DFT results

Task: estimate the r2SCAN+rVV10 result for the zirconium silicon sulfide (001)/cadmium diphosphide (100) interface.
Answer: shortest nearest-neighbour distance across the interface 2.83 Å and interface dipole (ID) 0.16 eV

Task: estimate the r2SCAN+rVV10 result for the iridium(111)/t-ZrO2(101) interface (remark: this method failed a lab check: work of separation).
Answer: work of separation 1.58 J m-2

Q: What does r2SCAN with HSE06 band edges give for the hafnium disilicide/β-Ga2O3(001) interface (remark: this method failed its lab check)?
A: The barrier height ΦBn is -0.02 eV and the barrier height ΦBp is 4.20 eV.

Task: estimate the r2SCAN+rVV10 result for the calcium(111)/LiRhO2(0001) interface (remark: this method failed a lab check: work of separation).
Answer: work of separation 1.72 J m-2

Q: What does r2SCAN+rVV10 give for gold(001)/dimolybdenum boride (101)?
A: The work of separation is 3.43 J m-2, the work of adhesion (capped at twice the metal surface energy) is 2.79 J m-2, the contact angle is 0 ° and the equilibrium interfacial distance d0 is 1.80 Å.

Task: estimate the r2SCAN+rVV10 result for cobalt aluminide (110)/yttrium fluoride (111) (remark: this method failed a lab check: a work of adhesion's change between two substrates).
Answer: work of separation 0.68 J m-2, work of adhesion (capped at twice the metal surface energy) 0.68 J m-2 and contact angle 138 °

Task: estimate the r2SCAN+rVV10 result for monolayer WSSe (S side down) on Cu(100).
Answer: ideal work of separation (unrelaxed) 0.948 J m-2, monolayer–substrate separation 2.304 Å, contact work function 4.672 eV and vacuum level with the sheet relative to that without it -0.797 eV

Q: What does r2SCAN+rVV10 with HSE06 band edges give for a Pd4Se(100) contact to gallium fluoride (10-11) (remark: this method failed a lab check: a barrier's change between two metals on one substrate)?
A: The barrier height ΦBn is 2.86 eV and the barrier height ΦBp is 4.90 eV.

Task: estimate the a dielectric-dependent hybrid with spin–orbit coupling result for the interface of strontium zirconate with potassium niobate, coherently strained to (001)-oriented KNbO3 (remark: this method failed a lab check: barrier for electrons).
Answer: electron barrier from the first layer into the second layer -2.562 eV

Q: What does r2SCAN+rVV10 give for Fd-3m ZrMo2(110) on R-3m RbHoSe2(10-14)?
A: The shortest nearest-neighbour distance across the interface is 2.67 Å and the interface dipole (ID) is 1.27 eV.

Q: What does r2SCAN+rVV10 with HSE06 band edges give for a NbGa3(101) contact to germanium selenide (100) (remark: this method failed a lab check: a barrier's change between two metals on one substrate)?
A: The barrier height ΦBn is 0.61 eV and the barrier height ΦBp is 0.73 eV.

Task: estimate the r2SCAN+rVV10 result for the indium(001)/tin dioxide (110) interface.
Answer: shortest nearest-neighbour distance across the interface 2.33 Å and interface dipole (ID) -1.86 eV